Simulation summary

Q: What does r2SCAN ΔSCF give for an O atom (neighbours Zn at 1.88 Å (which has 4 O), Zn at 2.02 Å (5 O), Zn at 2.06 Å (4 O), In at 2.32 Å (4 O); 3.4 Å from the defect) at an O vacancy (charge 0; the missing O was bonded to 1 In and 3 Zn; nearest metals Zn at 1.7 Å, In at 1.9 Å, Zn at 1.9 Å, Zn at 2.2 Å and Zn at 3.0 Å) in indium zinc oxide (amorphous, 1 In per 3 Zn) (remark: not checked against measurements; a learned potential made the glass; it may ionize in a larger cell)?
A: The core-electron binding energy shift ΔCEBE of O 1s from the O mean in the defect-free film is -0.82 eV.